HfGeS3 (space group Pnma), for T = 300 K by r2SCAN+rVV10 -> frequency at 50% cumulative lattice thermal conductivity 52 cm⁻¹, frequency at 90% cumulative lattice thermal conductivity 114 cm⁻¹
nickel chromium sulfide NiCr3S6 (space group R-3), for T = 600 K by r²SCAN -> frequency at 50% cumulative lattice thermal conductivity 69 cm⁻¹, frequency at 90% cumulative lattice thermal conductivity 139 cm⁻¹
Ag2GeO3 (space group P2_12_12_1), for T = 300 K by r²SCAN -> frequency at 50% cumulative lattice thermal conductivity 35 cm⁻¹, frequency at 90% cumulative lattice thermal conductivity 182 cm⁻¹
MgO (space group P63/mmc), at 600 K by r²SCAN -> frequency at 50% cumulative lattice thermal conductivity 242 cm⁻¹, frequency at 90% cumulative lattice thermal conductivity 408 cm⁻¹
calcium gadolinium oxide CaGd2O4 (space group Fd-3m), for T = 300 K by r²SCAN -> frequency at 50% cumulative lattice thermal conductivity 44 cm⁻¹, frequency at 90% cumulative lattice thermal conductivity 99 cm⁻¹
CuAlGeTe4 (space group I-4), for T = 600 K by r2SCAN+rVV10 -> frequency at 50% cumulative lattice thermal conductivity 34 cm⁻¹, frequency at 90% cumulative lattice thermal conductivity 67 cm⁻¹
rock-salt ZrN, for T = 600 K by r²SCAN -> frequency at 50% cumulative lattice thermal conductivity 126 cm⁻¹, frequency at 90% cumulative lattice thermal conductivity 194 cm⁻¹
TaSbO5 (space group C2/c), for T = 300 K by r²SCAN -> frequency at 50% cumulative lattice thermal conductivity 103 cm⁻¹, frequency at 90% cumulative lattice thermal conductivity 301 cm⁻¹